Simulation summary

TaNb<sub>3</sub>AsP<sub>3</sub> (Cm) by DFT (LDA) => density of states within about 0.4 eV of the Fermi level 0.264 states/eV per atom
PbOsO3 (I41/amd) by DFT (r2SCAN) => density of states within about 0.4 eV of the Fermi level 0.549 states/eV per atom
Y<sub>4</sub>SnBi<sub>2</sub> (I-42d) by hybrid DFT (HSE06) => density of states within about 0.4 eV of the Fermi level 0.802 states/eV per atom
HfPdAgAl (F-43m), Al-site Pb (Pb<sub>Al</sub>), 1 in 8 by vdW-DF2 => density of states within about 0.4 eV of the Fermi level 0.381 states/eV per atom